Simulation summary

Ti4ReCo [Cmmm] | r2SCAN | density of states within about 0.2 eV of the Fermi energy: 1.186 states/eV per atom | isotropic shear modulus μ (Hill approximation): 76.37 GPa | E_VRH: 198.5 GPa | ν (Hill average): 0.299 | longitudinal acoustic velocity (polycrystalline average): 5.744 km/s | transverse acoustic velocity v_T in polycrystalline form: 3.074 km/s
triclinic C22H32Se4 [P-1, no. 2] | PBEsol+D3(BJ) (remark: doubtful) | electron effective mass m*: 5.92 m0
trigonal Ti2CoPt2Si4 [P-3m1, no. 164] | LDA | ΔH_f: -0.70 eV/atom
trigonal In3AlP3As [P3m1, no. 156] | PBEsol | theoretical minimum direct band gap: 0.572 eV